* Ir₂B₃ (iridium boride) [C2/m], (100) facet, slab thickness = 15.7 Å: optB88-vdW D(E) averaged from about 0.2 eV below to about 0.2 eV above E_F 0.267 states/eV per atom
* corundum-type Ti2O3 [R-3c]: PBE E_form -2.90 eV atom⁻¹; vs experimental value: formation enthalpy -1518 kJ/mol, or -3.147 eV/atom (298 K)
* Co [Fd-3m], (001) surface, 6.0 Å film: PBE net spin moment 1.79 μB per atom
* ordered In₀.₅Ga₀.₅Se [P3m1], ultrathin sheet, 1-layer-thick film: SevenNet-0+D3(BJ) (machine-learned potential) cleaving energy 0.30 J/m²
* Hf₃S₄Se₂ [C2/m], ultrathin sheet, thickness of 2 layers: PBE+D3(BJ) (remark: doubtful) average electron effective mass 0.40 mₑ
* L11 CoPt [R3̄m], (112̄0) facet, slab thickness = 8.0 Å: PBEsol net spin moment 1.15 μB per atom
* ordered Sc₀.₈Ga₀.₂N [R3̄m], V_{Ga}[0], 40-site supercell, all Δμ = 0 relative to the elemental phases: r2SCAN (remark: doubtful: it includes the strain energy of another functional's geometry) energy of formation 6.32 eV
* niobium tetratelluride [P4/mcc]: r2SCAN highest Γ-point phonon frequency of the simulation cell 219.6 1/cm
* Y4AgHg2In [R-3m], (11-20) surface, 7.8 Å film: LDA D(E) averaged from about 0.2 eV below to about 0.2 eV above E_F 1.106 states/eV per atom
* Mg2Zn2SSe3 [P3m1], Al substituting for Zn (next to 4 Se), 12.5% Al: r2SCAN length of lattice vector a 4.086 angstrom, unit-cell parameter c 13.17 angstrom, average distance from the dopant site to its 4 nearest neighbors 2.444 angstrom, ΔV_atom/V_atom 0.980 %
* AlInO3 [R3c], W substituting for In, 1 in 8: PBEsol (remark: doubtful) highest spin magnetic moment among all atomic sites 1.258 μB
* PtHg₂GaPb₂ intermetallic [R3̄m], (112̄0) facet, slab thickness = 4.7 Å: PBE mean nearest-neighbour (NN) spacing 2.757 angstrom, slab thickness between the outermost nuclei 3.462 angstrom, min. internuclear distance 2.719 angstrom